{"compound": "Mg2ZnN2", "space_group": "I4/mmm", "system": "(211) surface, ending in Mg over N, from the bulk band edges", "method": "r2SCAN", "electron affinity [eV]": 3.41}